Calculated properties

When H at the Σ5 (310)[001] symmetric tilt grain boundary in bcc W (one solute atom per 0.79 nm²) is calculated with r2SCAN (remark: this method missed its lab check), the segregation energy from an interstitial site in bulk W (negative if bound) (most stable site) is -1.03 eV.